{"formula": "2Ha-TaSe2", "case": "Zr_Ta defect, 1 in 8", "xc": "SevenNet-0 (machine-learned potential)", "remark": "doubtful: it includes the strain energy of another functional's geometry", "ΔE_sub [eV]": -1.1}
{"formula": "CaCu8Zn4", "sg": "C2/m", "case": "In substituting for Zn, 1 in 8", "xc": "LDA", "remark": "doubtful: it includes the strain energy of another functional's geometry", "ΔE_sub [eV]": 0.6}